We ran PBE+D3(BJ) on CsLaNF (R3m) (+3% uniaxial strain along [11-20]) and found that its strain energy per atom is 5.068 meV per atom and its axial stress under uniaxial loading (tensile positive) is 2.338 GPa.
We ran PBE on an atomically thin sheet of Zr4SSe7 (+1.5% biaxial strain in its plane) and found that its strain energy per atom is 4.443 meV per atom and its average in-plane stress (tensile positive) is 1.110 N/m.
We ran SevenNet-l3i5 (machine-learned potential) on Mo3WSi8 (C2/m) (+1.6% biaxial strain in the (001) plane, other dimensions held) and found that its strain energy per atom is 9.773 meV per atom and its average in-plane stress (tensile positive) is 6.928 GPa.
We ran LDA on Sn3SSe2 (Cmmm) (+3.6% shear strain between [100] and [001]) and found that its strain energy per atom is 2.122 meV per atom and its shearing stress (τ) is 0.758 GPa.